| Compound | Method | Remark | Result |
|---|---|---|---|
| non-crystalline SiNH (atomic ratio Si:N:H = 57:17:26, mass density 2.455 g cm⁻³) | r²SCAN+rVV10 | a learned potential made the glass; this method failed its lab check; its conductivities tend to be low | Allen-Feldman thermal conductivity at 600 K 0.791 W/(m K) |
| amorphous Hf70Ta30 oxide | r²SCAN+rVV10 | a learned potential made the glass; this method failed its lab check; its conductivities tend to be low | Allen-Feldman thermal conductivity at 600 K 0.946 W/(m K) |
| non-crystalline Sn0.56Zn0.38Zr0.06O1.62 | r²SCAN+rVV10 | a learned potential made the glass; this method failed its lab check; its conductivities tend to be low | Allen-Feldman thermal conductivity at 600 K 0.960 W/(m K) |
| non-crystalline Zr0.41Ti0.25La0.23Sr0.11O1.78 | r²SCAN+rVV10 | a learned potential made the glass; this method failed its lab check; its conductivities tend to be low | Allen-Feldman thermal conductivity at 600 K 0.969 W/(m K) |
| non-crystalline Zn0.36Ga0.33W0.17In0.14O1.57 | r²SCAN+rVV10 | a learned potential made the glass; this method failed its lab check; its conductivities tend to be low | Allen-Feldman thermal conductivity at 100 K 0.404 W/(m K); Allen-Feldman thermal conductivity at 150 K 0.513 W/(m K); Allen-Feldman thermal conductivity at 200 K 0.582 W/(m K); Allen-Feldman thermal conductivity at 250 K 0.630 W/(m K); Allen-Feldman thermal conductivity at 400 K 0.705 W/(m K); Allen-Feldman thermal conductivity at 500 K 0.728 W/(m K) |
| non-crystalline silicon aluminum oxynitride (Si0.7Al0.3O1.212N0.426) | r²SCAN+rVV10 | a learned potential made the glass; this method failed its lab check; its conductivities tend to be low | Allen-Feldman thermal conductivity at 100 K 0.462 W/(m K); Allen-Feldman thermal conductivity at 150 K 0.694 W/(m K); Allen-Feldman thermal conductivity at 200 K 0.866 W/(m K); Allen-Feldman thermal conductivity at 250 K 0.992 W/(m K); Allen-Feldman thermal conductivity at 400 K 1.22 W/(m K); Allen-Feldman thermal conductivity at 500 K 1.30 W/(m K) |
| non-crystalline Te0.4Se0.34Ge0.26 | r²SCAN+rVV10 | a learned potential made the glass; this method failed its lab check; its conductivities tend to be low | Allen-Feldman thermal conductivity at 100 K 0.115 W/(m K); Allen-Feldman thermal conductivity at 150 K 0.120 W/(m K); Allen-Feldman thermal conductivity at 200 K 0.122 W/(m K); Allen-Feldman thermal conductivity at 250 K 0.124 W/(m K); Allen-Feldman thermal conductivity at 400 K 0.125 W/(m K); Allen-Feldman thermal conductivity at 500 K 0.125 W/(m K) |
| non-crystalline Ta0.54Nb0.36Si0.1O2.45 | r²SCAN+rVV10 | a learned potential made the glass; this method failed its lab check; its conductivities tend to be low | Allen-Feldman thermal conductivity at 100 K 0.348 W/(m K); Allen-Feldman thermal conductivity at 150 K 0.469 W/(m K); Allen-Feldman thermal conductivity at 200 K 0.553 W/(m K); Allen-Feldman thermal conductivity at 250 K 0.614 W/(m K); Allen-Feldman thermal conductivity at 400 K 0.720 W/(m K); Allen-Feldman thermal conductivity at 500 K 0.756 W/(m K) |
| amorphous Ga87Sn13 oxide | r²SCAN+rVV10 | a learned potential made the glass; this method failed its lab check; its conductivities tend to be low | Allen-Feldman thermal conductivity at 100 K 0.483 W/(m K); Allen-Feldman thermal conductivity at 150 K 0.651 W/(m K); Allen-Feldman thermal conductivity at 200 K 0.764 W/(m K); Allen-Feldman thermal conductivity at 250 K 0.842 W/(m K); Allen-Feldman thermal conductivity at 400 K 0.965 W/(m K); Allen-Feldman thermal conductivity at 500 K 1.00 W/(m K) |
| non-crystalline ZnInSnOx (Zn:In:Sn = 48:39:13) | r²SCAN+rVV10 | a learned potential made the glass; this method failed its lab check; its conductivities tend to be low | Allen-Feldman thermal conductivity at 600 K 0.902 W/(m K) |
| amorphous Si56La36Al8 oxynitride with 15% N | r²SCAN+rVV10 | a learned potential made the glass; this method failed its lab check; its conductivities tend to be low | Allen-Feldman thermal conductivity at 600 K 0.808 W/(m K) |
| non-crystalline Te0.51Ge0.29Sb0.2 | r²SCAN+rVV10 | a learned potential made the glass; this method failed its lab check; its conductivities tend to be low | Allen-Feldman thermal conductivity at 100 K 0.145 W/(m K); Allen-Feldman thermal conductivity at 150 K 0.151 W/(m K); Allen-Feldman thermal conductivity at 200 K 0.153 W/(m K); Allen-Feldman thermal conductivity at 250 K 0.154 W/(m K); Allen-Feldman thermal conductivity at 400 K 0.155 W/(m K); Allen-Feldman thermal conductivity at 500 K 0.156 W/(m K) |
| non-crystalline Zn0.64Al0.31In0.05O1.18 | r²SCAN+rVV10 | a learned potential made the glass; this method failed its lab check; its conductivities tend to be low | Allen-Feldman thermal conductivity at 100 K 0.414 W/(m K); Allen-Feldman thermal conductivity at 150 K 0.547 W/(m K); Allen-Feldman thermal conductivity at 200 K 0.637 W/(m K); Allen-Feldman thermal conductivity at 250 K 0.701 W/(m K); Allen-Feldman thermal conductivity at 400 K 0.801 W/(m K); Allen-Feldman thermal conductivity at 500 K 0.833 W/(m K) |
| non-crystalline C7H3 (mass density 1.951 g cm⁻³) | r²SCAN+rVV10 | a learned potential made the glass; this method failed its lab check; its conductivities tend to be low | Allen-Feldman thermal conductivity at 600 K 1.93 W/(m K) |
| non-crystalline C0.48B0.26N0.26 (mass density 2.574 g cm⁻³) | r²SCAN+rVV10 | a learned potential made the glass; this method failed its lab check; its conductivities tend to be low | Allen-Feldman thermal conductivity at 100 K 0.452 W/(m K); Allen-Feldman thermal conductivity at 150 K 0.821 W/(m K); Allen-Feldman thermal conductivity at 200 K 1.19 W/(m K); Allen-Feldman thermal conductivity at 250 K 1.52 W/(m K); Allen-Feldman thermal conductivity at 400 K 2.22 W/(m K); Allen-Feldman thermal conductivity at 500 K 2.50 W/(m K) |
| amorphous Si74Al26 oxynitride with 8% N | r²SCAN+rVV10 | a learned potential made the glass; this method failed its lab check; its conductivities tend to be low | Allen-Feldman thermal conductivity at 100 K 0.441 W/(m K); Allen-Feldman thermal conductivity at 150 K 0.629 W/(m K); Allen-Feldman thermal conductivity at 200 K 0.762 W/(m K); Allen-Feldman thermal conductivity at 250 K 0.859 W/(m K); Allen-Feldman thermal conductivity at 400 K 1.03 W/(m K); Allen-Feldman thermal conductivity at 500 K 1.09 W/(m K) |
| non-crystalline Zr0.53Ta0.35Y0.12O2.12 | r²SCAN+rVV10 | a learned potential made the glass; this method failed its lab check; its conductivities tend to be low | Allen-Feldman thermal conductivity at 100 K 0.421 W/(m K); Allen-Feldman thermal conductivity at 150 K 0.588 W/(m K); Allen-Feldman thermal conductivity at 200 K 0.710 W/(m K); Allen-Feldman thermal conductivity at 250 K 0.798 W/(m K); Allen-Feldman thermal conductivity at 400 K 0.939 W/(m K); Allen-Feldman thermal conductivity at 500 K 0.984 W/(m K) |
| amorphous Sb17Ge9Se74 | r²SCAN+rVV10 | a learned potential made the glass; this method failed its lab check; its conductivities tend to be low | Allen-Feldman thermal conductivity at 100 K 0.128 W/(m K); Allen-Feldman thermal conductivity at 150 K 0.134 W/(m K); Allen-Feldman thermal conductivity at 200 K 0.136 W/(m K); Allen-Feldman thermal conductivity at 250 K 0.138 W/(m K); Allen-Feldman thermal conductivity at 400 K 0.139 W/(m K); Allen-Feldman thermal conductivity at 500 K 0.139 W/(m K) |
| non-crystalline B0.51C0.49 (mass density 1.772 g cm⁻³) | r²SCAN+rVV10 | a learned potential made the glass; this method failed its lab check; its conductivities tend to be low | Allen-Feldman thermal conductivity at 100 K 0.397 W/(m K); Allen-Feldman thermal conductivity at 150 K 0.690 W/(m K); Allen-Feldman thermal conductivity at 200 K 0.964 W/(m K); Allen-Feldman thermal conductivity at 250 K 1.20 W/(m K); Allen-Feldman thermal conductivity at 400 K 1.65 W/(m K); Allen-Feldman thermal conductivity at 500 K 1.82 W/(m K) |
| amorphous Si₀.₂₇C₀.₇₃:H (26 at.% H, 1.998 g/cm3) | r²SCAN+rVV10 | a learned potential made the glass; this method failed its lab check; its conductivities tend to be low | Allen-Feldman thermal conductivity at 100 K 0.330 W/(m K); Allen-Feldman thermal conductivity at 150 K 0.493 W/(m K); Allen-Feldman thermal conductivity at 200 K 0.613 W/(m K); Allen-Feldman thermal conductivity at 250 K 0.699 W/(m K); Allen-Feldman thermal conductivity at 400 K 0.844 W/(m K); Allen-Feldman thermal conductivity at 500 K 0.892 W/(m K) |
| non-crystalline ZnSnOx (Zn:Sn = 58:42) | r²SCAN+rVV10 | a learned potential made the glass; this method failed its lab check; its conductivities tend to be low | Allen-Feldman thermal conductivity at 100 K 0.459 W/(m K); Allen-Feldman thermal conductivity at 150 K 0.604 W/(m K); Allen-Feldman thermal conductivity at 200 K 0.703 W/(m K); Allen-Feldman thermal conductivity at 250 K 0.770 W/(m K); Allen-Feldman thermal conductivity at 400 K 0.874 W/(m K); Allen-Feldman thermal conductivity at 500 K 0.904 W/(m K) |
| amorphous Ga8Te80S12 | r²SCAN+rVV10 | a learned potential made the glass; the alloy has partly unmixed; this method failed its lab check; its conductivities tend to be low | Allen-Feldman thermal conductivity at 600 K 0.139 W/(m K) |
| non-crystalline Si3C2 (mass density 2.417 g cm⁻³) | r²SCAN+rVV10 | a learned potential made the glass; this method failed its lab check; its conductivities tend to be low | Allen-Feldman thermal conductivity at 100 K 0.419 W/(m K); Allen-Feldman thermal conductivity at 150 K 0.626 W/(m K); Allen-Feldman thermal conductivity at 200 K 0.763 W/(m K); Allen-Feldman thermal conductivity at 250 K 0.852 W/(m K); Allen-Feldman thermal conductivity at 400 K 0.984 W/(m K); Allen-Feldman thermal conductivity at 500 K 1.02 W/(m K) |
| non-crystalline silicon oxynitride (SiO1.381N0.413) | r²SCAN+rVV10 | a learned potential made the glass; the cells have voids; this method failed its lab check; its conductivities tend to be low | Allen-Feldman thermal conductivity at 600 K 1.25 W/(m K) |